## CoSr2O2Cl2 (I4/mmm), bands: r2scan
constrained RPA (on r²SCAN's bands without spin) results
partially screened Coulomb interaction U of the frontier d bands (cRPA): 4.9 eV
constrained-RPA Hund's rule coupling in the frontier d manifold: 0.51 eV
frontier d-band interaction-to-bandwidth ratio U/W (cRPA): 0.99
ratio of the intersite electron-transfer energy cost to the hopping-induced orbital broadening: 2.21

## CuK2F4 (Cmce)
constrained RPA (on PBEsol's bands without spin) results
partially screened Coulomb interaction U of the frontier d bands (cRPA): 2.8 eV
frontier d-band interaction-to-bandwidth ratio U/W (cRPA): 5.76
ratio of the intersite electron-transfer energy cost to the hopping-induced orbital broadening: 6.16